DFT results

According to ωB97M-V//ωB97X-D3(BJ), the gas-phase ion-pair formation e⁻ + SnMe2Et → SnMe2⁻ + C2H5⁺ + e⁻ (remark: not checked against measurements) has a thermodynamic threshold (T = 0 K) of 8.75 eV.
At the PBE0-D3(BJ)//ωB97X-D3(BJ) level, the gas-phase dissociative electron attachment e⁻ + InMe(OSiH3) → In(OSiH3) + CH3⁻ (remark: not checked against measurements) shows a thermodynamic threshold (T = 0 K) of 0.65 eV.